Calculated properties

DFT-PBEsol gives GaAl3As4 in P3m1 a ΔE_f of -0.4 eV/atom.